Calculated properties

As$_\text{Si}$ (next to 1 Pd, 3 Pt and 5 Ti) in PdPtTi$_{2}$Si$_{2}$ (Pmn2$_{1}$, #31) (1 in 8) was studied in PBE, where its substitutional energy equals 0.68 eV.
Within PBEsol, F$_\text{O}$ in BiY$_{2}$O$_{2}$ (I4/mmm, #139) (under -0.75% of biaxial strain in the (001) plane (on the ordered crystal's own axes), 1 in 10) is found to have a substitutional energy of 0.07 eV.
Al$_\text{Si}$ (site 3 of 4) in Si$_{6}$C$_{5}$Ge (Pmm2, #25) (1 in 24) was studied in PBEsol, where its substitutional energy equals 0.06 eV.
Hf$_\text{Ti}$ in SnTiS$_{4}$ (P2/m, #10) (1 in 4) was studied in optB88-vdW (remark: doubtful: it includes the strain energy of another functional's geometry), where its substitutional energy equals -0.92 eV.
In substituting for Hg in CdHgZnTe3 (P3m1) (under -2.4% of biaxial strain in the (0001) plane (on the ordered crystal's own axes), 1 in 4) was studied in PET-MAD-S 1.6 (machine-learned potential), where its substitutional energy equals -0.53 eV.
Within r2SCAN+D4, the Bi_Te defect in Ga4S2SeTe (P3m1, #156) (on 1 of 4 sublattice sites) (remark: doubtful: it includes the strain energy of another functional's geometry) is found to have a substitutional energy of 1.19 eV.
Within RPBE, Ge$_\text{Si}$ (site 2 of 2) in palladium silicide (P31m, #157) (1 in 9) (remark: doubtful: it includes the strain energy of another functional's geometry) is found to have a substitutional energy of 0.80 eV.
Se$_\text{S}$ in copper disulfide (Pa$\bar{3}$, #205) (1 in 16) was studied in MS2 (remark: doubtful: it includes the strain energy of another functional's geometry), where its substitutional energy equals 0.13 eV.
Mn$_\text{Ti}$ in SiTiN$_{2}$ (R$\bar{3}$m, #166) (1 in 7) was studied in optB88-vdW (remark: doubtful: it includes the strain energy of another functional's geometry), where its substitutional energy equals 2.50 eV.
Hf$_\text{Sc}$ (site 2 of 2) in Al$_{2}$Sc$_{2}$YN$_{5}$ (R3m, #160) (1 in 8) was studied in PBE (remark: doubtful), where its substitutional energy equals -0.61 eV.
Ag substituting for Cd in CdHgSTe (R3m) (1 in 7) was studied in MACE-MPA-0 (machine-learned potential), where its substitutional energy equals 0.97 eV.
Ca$_\text{Sr}$ in EuGe2-type strontium digermanide (1 in 9) was studied in PBEsol (remark: doubtful: it includes the strain energy of another functional's geometry), where its substitutional energy equals 0.16 eV.